DFT results

compound  system  functional  remark  stable charge with the Fermi level at the VBM of amorphous InGaZnO4 [e]  stable charge with the Fermi level at the CBM of amorphous InGaZnO4 [e]
V_O–H complex near the a-SiO2/a-InGaZnO4 interface, model 2  within non-crystalline InGaZnO4, 0.5 Å from interface no. 1  HSE06  one site in one model; shallow levels aren't counted; the passivant doesn't stay bonded at the defect; includes a wider rearrangement of the stack  3  1
O vacancy with added NH near the a-Al2O3/a-InGaZnO4 interface  within non-crystalline Al2O3, 0.6 Å from interface no. 1  r²SCAN  one site in one model; shallow levels aren't counted; the passivant doesn't stay bonded at the defect  2  0.00